Computed values

With HSE, we obtain for ScPd2Cd in Fm-3m a volume of 17.5 Å³ per atom.